First-principles data

crystal; space group; system; functional; surface energy [J/m²]
tetragonal Ir2PtGe7; I4/mmm, No. 139; (211) surface plane; DFT-r2SCAN; 0.64
4H-barium manganese trioxide; P63/mmc, No. 194; (10-10) surface plane; DFT-r2SCAN; 0.96
orthorhombic manganese monophosphide; -; (101) surface plane; DFT-r2SCAN; 1.19
Ta5Re2Pd; P4/mmm; (112) surface; DFT-r2SCAN; 2.78
In2GaN3; Pna21; (010) surface; DFT-r2SCAN; 1.61
monoclinic BiZn6InSn4O6; Cm, No. 8; (100) surface plane; r²SCAN+rVV10; 0.57
hexagonal Ti5Si3N; P63/mcm, No. 193; (0001) surface plane; DFT-r2SCAN; 2.24
orthorhombic TlNiO3 (thallium nickelate); Pnma, No. 62; (001) surface plane; DFT-r2SCAN; 1.15
monoclinic Gd7GaNbV7O32; Cm, No. 8; (010) surface plane; DFT-r2SCAN; 0.57
Heusler HoPd2Pb; -; (110) surface plane; DFT-r2SCAN; 1.01
orthorhombic AcTe3; Cmcm, No. 63; (010) surface plane; vdW-DF-cx; 0.19
MoB4; R-3m; (10-17) surface; DFT (LDA); 2.95
Li3TaO4; Pmn21; (110) surface; DFT-r2SCAN; 0.55
rhombohedral Zr3WRe5; R-3, No. 148; (2-1-13) surface plane; DFT-r2SCAN; 3.04
tetragonal W10Hg3Si16; I4/mmm, No. 139; (001) surface plane; r²SCAN+rVV10; 0.73
trigonal KTh2Ga2Ge2N2; P-3m1, No. 164; (0001) surface plane; r²SCAN+rVV10; 0.23